Computed values

interstitial H near the interface of SiO2 on Si(001) under 1.5% biaxial tension, 1.2 Å into the amorphous SiO2 from interface 1, bonded to 1 Si at charge +1, bonded to 1 H at charge -1
functional: r²SCAN
remark: one site in one model; a metastable level in HSE06; its rebonding leaves an atom further out short of a bond; the defect moves or rebonds away from this site; the H stays a proton, with its electrons on the stack's own atoms; not converged with the cell's size; its depth differs with its charge; the same calculation in HSE06 missed its lab check
Fermi energy relative to the Si VBM at which charge states 0 and -1 are equally stable: 0.43 eV